CsRbRhCl4Br2 (space group I-4m2) was studied in PET-OMat-S (machine-learned potential), where its formation enthalpy equals -1.32 eV atom⁻¹. WMo2VSe8 (space group P3m1) was studied in DFT-LDA (remark: doubtful: it includes the strain energy of another functional's geometry), where its formation enthalpy equals -0.65 eV atom⁻¹. cubic perovskite LaGaO3 was studied in BEEF-vdW, where its formation enthalpy equals -2.68 eV atom⁻¹. GaTlF6 (space group R-3) was studied in DFT (PBEsol), where its formation enthalpy equals -2.21 eV atom⁻¹. HfNb3O6 (space group R-3) was studied in OFR2 (remark: doubtful: it includes the strain energy of another functional's geometry), where its formation enthalpy equals -2.79 eV atom⁻¹. Ir4Rh2NiAl7 (space group C2/m) was studied in r2SCAN+rVV10 (remark: doubtful: it includes the strain energy of another functional's geometry), where its formation enthalpy equals -0.99 eV atom⁻¹. CSe2 (space group Pa-3) was studied in r2SCAN+rVV10, where its formation enthalpy equals 1.60 eV atom⁻¹. Within DFT (PBEsol), Y2Pd5PtSi (space group Cm) is found to have a formation enthalpy of -0.95 eV atom⁻¹. Within RPA@r2SCAN, PtCu5 (space group P4/mmm) is found to have a formation enthalpy of -0.07 eV atom⁻¹. Within DFT (PBEsol), MgHg2S3 (space group P-3m1) is found to have a formation enthalpy of -0.48 eV atom⁻¹. WTa5Ti2 (space group P-4m2) was studied in MACE-MPA-0 (machine-learned potential), where its formation enthalpy equals 0.06 eV atom⁻¹. Within HSE06 hybrid DFT, Sn2Si11C (space group Imm2) (remark: doubtful: it includes the strain energy of another functional's geometry) is found to have a formation enthalpy of 0.26 eV atom⁻¹.